Nb3C2 [P4/mbm]; PBEsol; C33 461.6 GPa; C44 148.9 GPa; ν (Hill average) 0.266; vL (polycrystal) 7.544 km s⁻¹; transverse wave speed cT in a polycrystalline solid 4.259 km s⁻¹; elastic Debye temperature θD 618.9 K